DFT results

We ran PBE0-1/3 on In5AsP2SO2 (Pmm2, no. 25) (remark: doubtful: it includes the strain energy of another functional's geometry) and found that its mixing enthalpy with respect to Pmm2 In5As3SO2 and Pmm2 In5P3SO2 is 1.424 meV per atom.